DFT results

Crystal & Case & Theory & Remark & Result \\
\hline
SiH$_4$/α-cristobalite SiO$_2$(101) with 4.9 NH$_2$ nm⁻² & molecular adsorbate, areal density 0.61 nm⁻² & r²SCAN+rVV10 & the surface is metastable, as it has a lower form & minimum non-bonding separation of adsorbate Si from surface N 3.29 angstrom; largest Si-H bond length change upon adsorption 0.012 angstrom \\
SiH$_3$ adsorbed on the (0001) face of β-Si$_3$N$_4$ carrying 6.0 × 10¹⁴ cm⁻² NH$_2$ and 6.0 × 10¹⁴ cm⁻² NH & molecular adsorbate, areal density 0.67 nm⁻² & r²SCAN+rVV10 & - & minimum non-bonding separation of adsorbate Si from surface N 3.24 angstrom; largest Si-H bond length change upon adsorption 0.006 angstrom \\
SiF4 adsorbed on AlN(0001), with NH2 on three in four of the top Al atoms and NH3 on the rest & coverage 1.00 per nm², intact & r²SCAN+rVV10 & the slab has an unscreened polarization field & minimum non-bonding separation of adsorbate Si from surface N 3.18 angstrom; largest Si-F bond length change upon adsorption 0.005 angstrom \\